Calculated properties

| formula | space group | system | method | remark | result |
|---|---|---|---|---|---|
| intermetallic Nb$_{11}$W | Immm | (001) surface, thickness t = 9.8 Å | DFT-r2SCAN | - | mean density of states in a window of roughly ±0.2 eV centred on E$_{F}$ 1.093 states/eV per atom |
| HfTaSi | I4/mmm | (001) surface, 14.5 Å film | r2SCAN+rVV10 | - | mean density of states in a window of roughly ±0.2 eV centred on E$_{F}$ 0.493 states/eV per atom |
| intermetallic Ba$_{8}$Ca | I4/mmm | - | DFT (LDA) | - | mean density of states in a window of roughly ±0.2 eV centred on E$_{F}$ 1.641 states/eV per atom |
| C$_{4}$Hf$_{5}$N | Immm | (010) surface, thickness t = 9.2 Å | DFT-PBEsol | - | mean density of states in a window of roughly ±0.2 eV centred on E$_{F}$ 0.223 states/eV per atom |
| MoMn2Al | - | (110) film, about 8 Å thick | DFT-r2SCAN | doubtful | mean density of states in a window of roughly ±0.2 eV centred on E$_{F}$ 0.883 states/eV per atom; spin polarization P close to the Fermi level 16.22 %; highest spin moment of any atom 2.861 Bohr magnetons |
| intermetallic MgPtPdAl | F-43m | (110) surface, thickness t = 4.4 Å | optB88-vdW | - | mean density of states in a window of roughly ±0.2 eV centred on E$_{F}$ 0.432 states/eV per atom |
| Ir3CoSi2 | Pmc21 | (110) surface, 3.5 Å film | DFT-r2SCAN | - | mean density of states in a window of roughly ±0.2 eV centred on E$_{F}$ 0.866 states/eV per atom; spin polarization P close to the Fermi level -7.41 %; highest spin moment of any atom 1.960 Bohr magnetons |
| intermetallic WIr$_{3}$Co$_{2}$ | - | (110)-cut slab, around 8 Å in thickness, indices relative to the ordered structure's axes, outermost Co exchanged for Ru | DFT-PBEsol | - | mean density of states in a window of roughly ±0.2 eV centred on E$_{F}$ 1.276 states/eV per atom; spin polarization P close to the Fermi level -15.42 %; highest spin moment of any atom 0.902 Bohr magnetons |
| titanium tantalum germanide (TiTa$_{2}$Ge$_{2}$) | P4/mbm | (100) surface, thickness t = 6.7 Å | DFT-r2SCAN | - | mean density of states in a window of roughly ±0.2 eV centred on E$_{F}$ 0.975 states/eV per atom |
| intermetallic Co$_{2}$NiAg | P4mm | (110) surface, thickness t = 5.5 Å | GAM | - | mean density of states in a window of roughly ±0.2 eV centred on E$_{F}$ 1.129 states/eV per atom; spin polarization P close to the Fermi level -72.37 %; highest spin moment of any atom 1.929 Bohr magnetons |
| AgS2 | Pa-3 | (001) surface, 12.2 Å film | DFT (LDA) | - | mean density of states in a window of roughly ±0.2 eV centred on E$_{F}$ 0.517 states/eV per atom |
| intermetallic Zr$_{4}$AuAg | P4/mmm | (110) surface, thickness t = 4.6 Å | r2SCAN+D3(BJ) | - | mean density of states in a window of roughly ±0.2 eV centred on E$_{F}$ 1.228 states/eV per atom |
| YbIn3 | Pm-3m | (111) surface, 7.9 Å film | DFT-PBEsol | - | mean density of states in a window of roughly ±0.2 eV centred on E$_{F}$ 1.160 states/eV per atom |
| S$_{2}$Se$_{6}$Sn$_{3}$Ta | P2/m | atomically thin sheet, 1-layer-thick film | HSE12s | - | mean density of states in a window of roughly ±0.2 eV centred on E$_{F}$ 0.119 states/eV per atom |
| BaSrAl2 | Cmcm | - | DFT (LDA) | - | mean density of states in a window of roughly ±0.2 eV centred on E$_{F}$ 0.580 states/eV per atom |
| intermetallic NbCo$_{4}$Al$_{5}$ | P4/mmm | - | DFT-HSE06 | - | mean density of states in a window of roughly ±0.2 eV centred on E$_{F}$ 0.282 states/eV per atom |